Computed values

r2SCAN+rVV10 predicts that a single antimony adatom at an A-type step, with its square microfacet, on Pt(111) (remark: not checked against measurements; the slab's magnetism may be an artefact) has an energy change on adsorbing a free atom at the step's foot (negative if bound) of -5.627 eV.

rev-vdW-DF2 gives a parallel bilayer of CdI2-type ZnBr2 in AbC AbC stacking (sites lettered from the bottom, anions in capitals) (remark: not checked against measurements; sensitive to the choice of valence shells) an interlayer spacing d (between the facing atomic planes) of 3.248 Å.

PBEsol on rescaled r2SCAN geometries gives interstitial N paired with Cu substituting for Rh in Rh (Fm-3m) (108-site cell, d_pair = 3.32 Å, 3 host neighbors in common, CN(N–Rh) = 6) (remark: not checked against measurements) a binding energy (positive for attraction) of 0.180 eV.

r2SCAN+rVV10 predicts that polar orthorhombic (Pca21) ZrO2 with La on 6.25% of the cation sites and compensating vacancies on 1.56% of the O sites ((111) film at -2% biaxial strain, one quasi-random Zr30La2O63 cell, uniform polarization reversal with the polar and spacer layers swapping roles) has a V‡ per cation site of 34.04 Å³ and a calculated band-gap energy (at the transition state) of 3.91 eV.

HSE06 on r2SCAN geometries gives a Zn atom (bonded to 4 O at 1.95 to 2.02 Å) in amorphous indium-zinc oxide (1:2 In:Zn) (quenched structure 4, no defects) (remark: such values missed their lab check; a learned potential made the glass) a C_Q(⁶⁷Zn) of -12.0 MHz.

ωB97X-D3(BJ) predicts that the encounter complex in the gas-phase protolytic reaction of Ru(CH3O)F4 with CH3OH yielding Ru(CH3O)2F3 and HF (spin multiplicity 4) has a H-F bond distance (bond that forms during the reaction) of 2.35 Å and a H-F Mayer bond order (bond formed by the reaction) of 0.00.

optB88-vdW on rev-vdW-DF2 geometries gives an ordered monolayer of the alkyne C20H38 (R-C≡CH → RCC* + ½ H2, R = octadecyl) on pristine RuAl(110) (packing density 3.19 molecules/nm², 2 per supercell) (remark: this kind of calculation missed its lab check; r2SCAN+rVV10's magnetism here may be an artefact; such changes were mostly too negative; noisy by about 0.05 eV) a work function shift relative to the uncoated surface of -1.08 eV.

HISS predicts that F on N's site with added H near the interface of Si3N4 on the polar faces of GaN (1.2 Å into the GaN from interface 1, the Ga face, (0001), of GaN against Si3N4) (remark: one site in one model; its depth differs with its charge; the same calculation in HSE06 missed its lab check) has a defect transition level (+3/+1) above E_V of GaN of 2.49 eV.

harmonic transition-state theory on optB88-vdW//rev-vdW-DF2 gives the reaction SiH3CH3* → CH3* + SiH3* on Si-terminated CoSi2(111) precovered with 3.4 acac per nm² (1.49 nm² cell, acac: acetylacetonate) (remark: the same calculation in rev-vdW-DF2 missed its lab check on clean surfaces' barriers; the surface itself rearranges; the layer has a lower arrangement that the search missed; the layer rearranges into a higher form than its reference, and a lower one may exist; the barrier may be too low, as DFT didn't follow the whole path; the reactant is unbound in this method, so this means little) a log10 of the forward rate constant in s⁻¹ at 200 °C of -5.6, a log10 of the forward rate constant in s⁻¹ at 300 °C of -2.5 and a log10 of the forward rate constant in s⁻¹ at 400 °C of -0.4.

HSE06 gives Si self-diffusion along the Σ5 (210)[001] symmetric tilt grain boundary in diamond-cubic Si (charge 0) (remark: not checked against measurements) an activation energy for diffusion along [001] (including any defect formation energy) of 3.62 eV and an activation energy for diffusion along [1-20] (including any defect formation energy) of 3.63 eV.

RPBE gives Ga-doped Σ13 (510)[001] symmetric tilt grain boundary in bcc Mo (one impurity atom per 0.76 nm²) (remark: the same calculation in r2SCAN missed its lab check) a min E_seg vs. substitutional solute in bulk Mo (E_seg < 0: segregation favored) of -0.56 eV.

r2SCAN+rVV10//rev-vdW-DF2 predicts that AlH3I on Al-terminated ZrAl3(110) with the ZrAl₃-type (D0₂₃) structure (remark: the same calculation in rev-vdW-DF2 missed its lab check) has an E_form (ref. Al(s), HI(g), H2(g)) of -2.62 eV.